{"compound": "LiAsSe2", "space_group": "R-3m", "method": "PBEsol+D3(BJ)", "formation energy [eV/atom]": -0.6}
{"compound": "InGa3Se4", "space_group": "P3m1", "method": "PET-OMAD-S+D3(BJ) (machine-learned potential)", "formation energy [eV/atom]": -0.5}
{"compound": "TaNb2P3", "space_group": "Amm2", "method": "GGA-PBE", "remark": "doubtful", "formation energy [eV/atom]": -1.0}
{"compound": "B2NAs", "space_group": "P-6m2", "method": "rev-vdW-DF2", "formation energy [eV/atom]": 0.7}
{"compound": "ScNbGe4", "space_group": "F222", "method": "GGA-PBE", "remark": "doubtful: it includes the strain energy of another functional's geometry", "formation energy [eV/atom]": -0.4}
{"compound": "Pb5C4Ge", "space_group": "R3m", "method": "PBE+rVV10L", "remark": "doubtful: it includes the strain energy of another functional's geometry", "formation energy [eV/atom]": 1.3}
{"compound": "ScGaAlN3", "space_group": "P3m1", "method": "PET-MAD-S 1.6 (machine-learned potential)", "formation energy [eV/atom]": -1.3}
{"compound": "FeCo3Te8", "space_group": "R-3", "method": "GGA-PBE", "formation energy [eV/atom]": -0.2}
{"compound": "CoNiC4", "space_group": "R-3m", "method": "LDA", "remark": "doubtful: it includes the strain energy of another functional's geometry", "formation energy [eV/atom]": 1.7}
{"compound": "BaSrTi2O6", "space_group": "Pmm2", "method": "SevenNet-0 (machine-learned potential)", "formation energy [eV/atom]": -3.2}
{"compound": "CoCu2Ag3In6", "space_group": "P2/m", "method": "PET-OMat-S (machine-learned potential)", "formation energy [eV/atom]": 0.0}
{"compound": "ZrTa2IrCo8", "space_group": "Cm", "method": "GGA-PBE", "formation energy [eV/atom]": -0.3}
{"compound": "BaCuO2", "space_group": "Cmmm", "method": "r²SCAN", "formation energy [eV/atom]": -1.8}
{"compound": "CaMgAsCl", "space_group": "Pmm2", "method": "GGA-PBE", "formation energy [eV/atom]": -1.3}
{"compound": "Hf2Mo2CN3", "space_group": "R-3m", "method": "SCAN", "remark": "doubtful: it includes the strain energy of another functional's geometry", "formation energy [eV/atom]": -0.8}
{"compound": "W3TaS6Se2", "space_group": "Imm2", "method": "PBE+D3(BJ)", "formation energy [eV/atom]": -0.9}